{"formula": "BiI2Cl", "sg": "Imm2", "xc": "r²SCAN", "density [g/cm³]": 4.96, "energy above competing phases [meV/atom]": 30, "cohesive energy [eV/atom]": 2.23}
{"formula": "Co3IrN", "sg": "Pm-3m", "xc": "r²SCAN", "density [g/cm³]": 11.90, "energy above competing phases [meV/atom]": 156, "cohesive energy [eV/atom]": 5.07, "states at Fermi level [per eV per atom]": 0.96}
{"formula": "InAlHfS5", "sg": "P-3m1", "xc": "r2SCAN+rVV10", "density [g/cm³]": 4.48, "cohesive energy [eV/atom]": 4.84}
{"formula": "MAX-phase Nb2GaC", "xc": "r²SCAN", "density [g/cm³]": 7.69, "energy above competing phases [meV/atom]": -16, "cohesive energy [eV/atom]": 6.43, "states at Fermi level [per eV per atom]": 0.43, "expt.": "density = 7.73 g/cm³ (theoretical density from lattice parameters)"}
{"formula": "RbBaCoF6", "sg": "F-43m", "xc": "r2SCAN+U", "density [g/cm³]": 4.88, "energy above competing phases [meV/atom]": -6}
{"formula": "Sr2PbMoO6", "sg": "Cmc21", "xc": "r²SCAN", "density [g/cm³]": 5.13, "energy above competing phases [meV/atom]": 73, "cohesive energy [eV/atom]": 5.35}
{"formula": "LiHg2SbF6", "sg": "P1", "xc": "r²SCAN", "density [g/cm³]": 5.98, "cohesive energy [eV/atom]": 3.15}
{"formula": "Pb2InI5", "sg": "P3m1", "xc": "rev-vdW-DF2", "density [g/cm³]": 5.68, "energy above competing phases [meV/atom]": 35}
{"formula": "Na3PSe3S", "sg": "R3m", "xc": "r2SCAN+rVV10", "density [g/cm³]": 3.31, "cohesive energy [eV/atom]": 3.21}
{"formula": "HfOS", "sg": "P213", "xc": "r2SCAN+rVV10", "density [g/cm³]": 8.29, "energy above competing phases [meV/atom]": -19, "cohesive energy [eV/atom]": 7.06}
{"formula": "Si3(BO3)4", "sg": "I-43d", "xc": "r²SCAN", "density [g/cm³]": 2.01, "cohesive energy [eV/atom]": 6.58}
{"formula": "LaDyAl4", "sg": "F-43m", "xc": "r²SCAN", "density [g/cm³]": 5.34, "energy above competing phases [meV/atom]": 28, "states at Fermi level [per eV per atom]": 0.81}
{"formula": "Cs3PtF", "sg": "Pm-3m", "xc": "r2SCAN+rVV10", "density [g/cm³]": 5.85, "cohesive energy [eV/atom]": 3.03}
{"formula": "LiIr2O6", "sg": "R3", "xc": "r²SCAN", "density [g/cm³]": 8.79, "cohesive energy [eV/atom]": 4.62, "states at Fermi level [per eV per atom]": 0.501}
{"formula": "CaCoRuAs2", "sg": "I-4m2", "xc": "r²SCAN", "density [g/cm³]": 6.57, "energy above competing phases [meV/atom]": 52, "cohesive energy [eV/atom]": 4.40, "states at Fermi level [per eV per atom]": 0.41}
{"formula": "CaAc2Te3", "sg": "Immm", "xc": "r2SCAN+rVV10", "density [g/cm³]": 6.84, "energy above competing phases [meV/atom]": 32, "cohesive energy [eV/atom]": 4.69, "states at Fermi level [per eV per atom]": 0.45}
{"formula": "BaIrAs", "sg": "P213", "xc": "r2SCAN+rVV10", "density [g/cm³]": 9.07, "energy above competing phases [meV/atom]": -18, "cohesive energy [eV/atom]": 5.21, "states at Fermi level [per eV per atom]": 0.261}
{"formula": "SiAsBr", "sg": "P21/m", "xc": "rev-vdW-DF2", "density [g/cm³]": 3.64, "energy above competing phases [meV/atom]": 75}
{"formula": "Li5NCl2", "sg": "I-4m2", "xc": "r2SCAN+D4", "density [g/cm³]": 1.81, "energy above competing phases [meV/atom]": 28}
{"formula": "Zr3Cd", "sg": "P4/mmm", "xc": "r²SCAN", "density [g/cm³]": 7.10, "energy above competing phases [meV/atom]": 13, "states at Fermi level [per eV per atom]": 0.91}
{"formula": "NaH2F2(BF4)", "sg": "C2", "xc": "r2SCAN+rVV10", "density [g/cm³]": 2.10, "energy above competing phases [meV/atom]": 43, "cohesive energy [eV/atom]": 4.29}
{"formula": "ScGeS3", "sg": "R-3", "xc": "LDA", "density [g/cm³]": 3.48}
{"formula": "AgBi2S3Cl", "sg": "P21/m", "xc": "r²SCAN", "density [g/cm³]": 6.31, "energy above competing phases [meV/atom]": 49, "cohesive energy [eV/atom]": 2.99}
{"formula": "Nb2BS", "sg": "P63/mmc", "xc": "r2SCAN+rVV10", "density [g/cm³]": 6.73, "energy above competing phases [meV/atom]": -21, "cohesive energy [eV/atom]": 6.77, "states at Fermi level [per eV per atom]": 0.32}
{"formula": "LiRhBi", "sg": "F-43m", "xc": "r²SCAN", "density [g/cm³]": 8.79, "cohesive energy [eV/atom]": 3.35, "states at Fermi level [per eV per atom]": 0.611}
{"formula": "ScHS", "sg": "P-6m2", "xc": "r2SCAN+D4", "density [g/cm³]": 3.51, "energy above competing phases [meV/atom]": -73}
{"formula": "Ca2SnPBr5", "sg": "P3m1", "xc": "r2SCAN+rVV10", "density [g/cm³]": 3.72, "cohesive energy [eV/atom]": 3.71}
{"formula": "KPd3Bi2Te2", "sg": "P-3m1", "xc": "r2SCAN+rVV10", "density [g/cm³]": 8.30, "energy above competing phases [meV/atom]": 14, "cohesive energy [eV/atom]": 3.56, "states at Fermi level [per eV per atom]": 0.27}
{"formula": "ZrCuGeAs", "sg": "P4/nmm", "xc": "r²SCAN", "density [g/cm³]": 7.54, "energy above competing phases [meV/atom]": 2, "cohesive energy [eV/atom]": 4.75, "states at Fermi level [per eV per atom]": 0.14}
{"formula": "AgIF4", "sg": "I4/mcm", "xc": "r2SCAN+D4", "density [g/cm³]": 5.27, "energy above competing phases [meV/atom]": 76}
{"formula": "CaCu2Zn3", "sg": "P6/mmm", "xc": "r²SCAN", "density [g/cm³]": 6.25, "cohesive energy [eV/atom]": 2.62, "states at Fermi level [per eV per atom]": 0.39}
{"formula": "Ni3Pd3Si2P", "sg": "P-62m", "xc": "r²SCAN", "density [g/cm³]": 8.69, "cohesive energy [eV/atom]": 4.92, "states at Fermi level [per eV per atom]": 0.204}